[HSE06 (partly with r2SCAN force constants) + T-matrix and Boltzmann transport] ZnInGaO4 in R3m, Sb at the Ga position, ordered host, 1×10²⁰ defects per cm³ in charge state +2, excluding free-carrier scattering (remark: the same calculation in r2SCAN missed its lab check on dopants that give free carriers; the defect's scattering is probably a little low; the real, disordered material conducts heat much less well): lattice thermal conductivity at 300 K (along c) = 16.7 W/(m K)